First-principles data

Calculations on SiGe (F-43m) at a substitutional N doping level of 7.3×10²⁰ cm⁻³ (Si-site dopant fraction x = 3.12%) (ordered alloy, periodic array of neutral dopants, at the undoped r2SCAN lattice, no spin-orbit coupling) with HSE06 on r2SCAN geometries (remark: not checked against measurements) yield an energy of the L valley above the CBM (undoped) of 0.427 eV.
Calculations on La,Al-codoped t-HfO₂ (P42/nmc) with 3.12% La and 3.12% Al on the cation sublattice and 1.56% of O sites vacant for charge compensation (stress-free, one quasi-random Hf30LaAlO63 cell) with HSE06 on r2SCAN+rVV10 geometries (remark: not checked against measurements; the tetragonal cell is distorted, and is tetragonal only on average) yield a theoretical bandgap (counting any defect levels) of 6.0 eV.
With transition-state theory on ωB97M-V//r2SCAN+rVV10, we obtain for Si2Cl6 adsorbed on a full inhibitor layer of (dimethylamino)trimethylsilane (bound by SiMe3(NMe2) + H* → SiC3H9* + C2H7N; 2.8 per nm²) on amorphous SiO₂ with 4.1×10¹⁴ OH/cm² (1.45 nm² cell, gas at 10 Pa) (remark: not checked against measurements; one patch of a glass that a learned potential made; the slab has a lower form; with estimated vibrations) a lg θ_eq for molecular adsorption at 400 °C, with no reactions considered of -9.4.
With r2SCAN on r2SCAN+rVV10 geometries, we obtain for a surface Ru atom (bonded to O and 9 Ru, and to O of the adsorbate; 1.1 Å below the adsorbate-free surface's top heavy atom; one of 4 alike) beside reacted O2 (split into 2 × O (on Ru)) on Ru(0001) surface with a 1/4 ML p(2×2) oxygen adlayer in hcp hollow sites (coverage 0.99 per nm²) (remark: other products may be lower) a ground-state q_Bader(Ru) of 0.45 e, a final-state Bader charge of Ru, including the core-hole charge of 0.12 e and a peak-to-peak variation of the initial-state ruthenium 3d5/2 shift among like atoms of 0.06 eV.
Calculations on Mo(CH3NCH2)(N(CH3)2)3 adsorbed on Mo(111) with rev-vdW-DF2 (remark: some starts fell apart, so it may be short-lived) yield a net atoms-in-molecules (AIM) charge of the adsorbate of -1.24 e, a work-function difference between the surface with and without the adsorbate, one adsorbate per 1.55 nm² of -0.77 eV and a highest unscaled harmonic adsorbate frequency ω_max of 3094 cm^-1.
With DD-RSH-CAM, we obtain for interstitial P in monoclinic As2Se3 (P21/c) (remark: a lower state may be missing; this method missed its lab check) a trap level E_t − E_v (1+/3+) of 0.59 eV, a trap depth E_c − E_t (1+/3+) of 1.60 eV, a trap level E_t − E_v (1-/1+) of 0.92 eV, a trap depth E_c − E_t (1-/1+) of 1.27 eV, a trap level E_t − E_v (3-/1-) of 1.86 eV and a trap depth E_c − E_t (3-/1-) of 0.33 eV.
Calculations on the reaction Ru(dmbd)(CO)3 → Ru(dmbd)(CO)2* + CO (Ru(dmbd)(CO)3 = tricarbonyl(2,3-dimethylbutadiene)ruthenium) on a-MoO₃ surface (4.1 OH nm⁻²) representing the native oxide of molybdenum (1.46 nm² cell, gas at 10 Pa) with transition-state theory on r2SCAN+rVV10 (remark: this method missed its lab check on sticking probabilities; an approximate top, which may be no true saddle; an electron probably moves on adsorption; its electronic state is in doubt; one patch of a glass that a learned potential made) yield a common logarithm of the net per-site reaction rate in s⁻¹ at 150 °C, competition from other reactions ignored of -2.5, a common logarithm of the net per-site reaction rate in s⁻¹ at 250 °C, competition from other reactions ignored of -2.3, a common logarithm of the net per-site reaction rate in s⁻¹ at 350 °C, competition from other reactions ignored of -2.1 and a common logarithm of the net per-site reaction rate in s⁻¹ at 450 °C, competition from other reactions ignored of -2.0.
Calculations on V_O near the interface of m-HfO₂ (001) over amorphous SiO₂ (2.2 Å into the amorphous SiO2 from interface 1, total charge +1, reaction: among the atoms of Si-H-Si, a step that breaks Hf-O, Hf-O, Si-O, Si-O and Si-H and forms Si-Si and O-H) with HSE06 + transition-state theory with a kT/h prefactor (remark: one path at one site in one model; a more direct path may be much lower; may include a change elsewhere in the stack; not checked against measurements) yield a lg(k_f/s⁻¹), ZPE-corrected, at 125 °C of -30.1 and a lg(k_f/s⁻¹), ZPE-corrected, at 400 °C of -12.3.
With r2SCAN + T-matrix and Boltzmann transport, we obtain for a vacancy on N's site in wurtzite GaN (P63mc) (charge +3, no free-carrier scattering, 1e20 defects/cm³, 300 K, relaxation-time approximation) (remark: this method missed its lab check on dopants that give free carriers; the defect's scattering is probably a little low; a lower structure may have been missed; this charge state may not be the stable one) a cut-off frequency below which phonon modes account for 50% of the lattice heat conduction of 1.9 THz and a phonon MFP at 50% thermal conductivity accumulation of 700 nm.
With RPBE, we obtain for the bcc W Σ3[11̄0](554̄)/(1̄1̄8) ATGB (remark: not checked against measurements) a work of separation (W_sep) of 5.73 J m-2.
With DFT-r2SCAN, we obtain for β-Ga2O3 (C2/m) with Ge on 1.67% of the Ga sites (6.3×10²⁰ cm⁻³) (periodic array of neutral dopants, site beside 4 O, at the undoped r2SCAN lattice, site symmetry m, no spin-orbit coupling) (remark: the same calculation in HSE06 missed its lab check; another form is close in energy, and other methods may prefer it) an electron optical effective mass along a from the rigid bands of the pristine host at equal carrier density of 0.398 m_0, a b-axis optical effective mass of the pure host with the Fermi level rigidly shifted to give the same electron density of 0.391 m_0 and an electron optical effective mass perpendicular to both a and b from the rigid bands of the pristine host at equal carrier density of 0.382 m_0.
With B3LYP-D4/C-PCM, we obtain for the fourth intermediate in the aqueous cleavage of the Si-N bond of Si(NHSiH3)2(OH)-NHSiH3 (a cluster model of silicon nitride) by water (helped by H3PO4) (3 further explicit waters, etchant at 1 mol/L, associative path; at this point: adduct) a r(Si–N_leaving) of 1.997 Å.